1. MgCu2F6 (space group Pnnm): r2SCAN+U Bader volume averaged over Cu sites 9.3 Å3, Bader volume averaged over Mg sites 4.5 Å3, Bader volume averaged over F sites 13.9 Å3